r2SCAN predicts that rhombohedral CoPtGe$_2$Si$_2$ (R-3m) (constrained to the CoNiGe$_2$Si$_2$ lattice) has a mean nearest-neighbour distance of 2.287 Å and a mean bond length between the Pt site and its 8 nearest neighbours of 2.463 Å.
r2SCAN predicts that rhombohedral RbYSe$_2$ (R3m) (constrained to the KYSe$_2$ lattice) has a mean nearest-neighbour distance of 2.980 Å and a mean bond length between the Rb site and its 6 nearest neighbours of 3.357 Å.
r2SCAN+rVV10 predicts that VPb2Br6 (C2/m) (on the lattice of VPb2I6) has a mean nearest-neighbour distance of 2.816 Å and a mean bond length between the Br site and its 3 nearest neighbours of 2.966 Å.
r2SCAN predicts that cubic Ba$_3$PCl$_3$ (Pm-3m) (constrained to the Sr$_3$PCl$_3$ lattice) has a mean nearest-neighbour distance of 3.014 Å and a mean bond length between the Ba site and its 6 nearest neighbours of 3.014 Å.
r2SCAN predicts that orthorhombic magnesium orthovanadate (Cmce) (+1.5% biaxial strain parallel to (100), zero out-of-plane strain) has a mean nearest-neighbour distance of 1.798 Å, a minimum distance from O to its nearest neighbors of 1.697 Å and a longest O–neighbour distance in the first coordination sphere of 1.804 Å.
r2SCAN gives rhombohedral Lu$_2$IrNi$_3$ (R-3m) (constrained to the Sc$_2$IrNi$_3$ lattice) a mean nearest-neighbour distance of 2.578 Å and a mean bond length between the Lu site and its 16 nearest neighbours of 2.928 Å.
r2SCAN gives In3GaSe6 (R3) (on the lattice of In3GaS6) a mean nearest-neighbour distance of 2.501 Å and a mean bond length between the Se site and its 4 nearest neighbours of 2.601 Å.
r2SCAN gives orthorhombic Zr$_3$HfN$_2$ (Amm2) (constrained to the Zr$_3$TiN$_2$ lattice) a mean nearest-neighbour distance of 2.199 Å and a mean bond length between the Hf site and its 3 nearest neighbours of 2.173 Å.
r2SCAN gives rhombohedral CdZnGa$_4$O$_8$ (R3m) (constrained to the CdZnIn$_4$O$_8$ lattice) a mean nearest-neighbour distance of 2.048 Å and a mean first-shell distance ⟨R⟩ for the Ga site of 2.121 Å.
r2SCAN+D3(BJ) predicts that orthorhombic GaB$_3$N$_2$As$_2$ (Imm2) (constrained to the GaB$_3$N$_2$P$_2$ lattice) has a mean nearest-neighbour distance of 1.739 Å and a mean bond length between the As site and its 3 nearest neighbours of 1.898 Å.
r2SCAN predicts that orthorhombic Pd$_2$Al (Cmc2$_1$) (constrained to the Au$_2$Al lattice) has a mean nearest-neighbour distance of 2.600 Å and a mean first-shell distance ⟨R⟩ for the Pd site of 2.824 Å.
r2SCAN+rVV10 predicts that trigonal WSn$_3$S$_6$Te$_2$ (P3m1) (constrained to the WMo$_3$S$_6$Te$_2$ lattice) has a mean nearest-neighbour distance of 2.561 Å and a mean bond length between the Sn site and its 6 nearest neighbours of 2.626 Å.
r2SCAN gives CdGa4As4S (R3m) (on the lattice of ZnGa4As4S) a mean nearest-neighbour distance of 2.402 Å and a mean bond length between the Cd site and its 4 nearest neighbours of 2.529 Å.
HSE06 predicts that triclinic ZnTlAlSe$_3$Te (P1) (-1.5% biaxial strain parallel to (001), zero out-of-plane strain) has a mean nearest-neighbour distance of 2.480 Å, a minimum distance from Se to its nearest neighbors of 2.397 Å and a longest Se–neighbour distance in the first coordination sphere of 2.680 Å.
r2SCAN gives rhombohedral GaAlN$_2$ (R-3m) (sheared by +1.5% between the [0001] and [1-100] axes) a mean nearest-neighbour distance of 2.040 Å, a minimum distance from Ga to its nearest neighbors of 2.077 Å and a longest Ga–neighbour distance in the first coordination sphere of 2.106 Å.
r2SCAN predicts that rhombohedral In$_4$AlAs$_3$Sb$_2$ (R3m) (+1.5% biaxial strain parallel to (0001), zero out-of-plane strain) has a mean nearest-neighbour distance of 2.677 Å, a minimum distance from As to its nearest neighbors of 2.650 Å and a longest As–neighbour distance in the first coordination sphere of 2.703 Å.